Calculated properties

formula, space group, case, functional, remark, result
In2AlGaSSe3, #8, -, DFT (LDA), -, volume per atom 25 Å³/atom
CsSnCl2Br, Cm, -, DFT-PBEsol, -, lowest optical phonon frequency at Γ (imaginary shown as negative) 36.23 cm^-1
KInS2, #166, -, SCAN, doubtful: it includes the strain energy of another functional's geometry, enthalpy of formation -1.1 eV per atom
AlBAsSb, Pmm2, +4.5% uniaxial strain along [001], BEEF-vdW, -, DOS within ~0.2 eV of E_F 0.098 states/eV per atom; E_strained − E_unstrained 15.61 meV/atom; stress along the uniaxial loading direction (positive for tension) 5.215 GPa